Compound & Space group & System & Functional & Isotropic hyperfine coupling constant for ⁹Be [MHz] & Axial hyperfine constant (A∥ − a$_{iso}$)/2 of the ⁹Be nucleus [MHz] & e²qQ/h (⁹Be) [MHz] & ∫(ρ↑ − ρ↓) dV over the atom's Voronoi cell [electrons] \\
\hline
wurtzite AlN & P6$_3$mc & Li$_{\mathrm{Al}}$-Be$_{\mathrm{Al}}$ associate, charge -1, spin 1, about C1 symmetry, nucleus: Be with 4 N at 1.78 to 1.84 Å, part of the defect, 1.78 Å from the atom with the most spin & DD-PBE0 on HSE06 geometries & 2.08 & -0.53 & 0.23 & -0.006 \\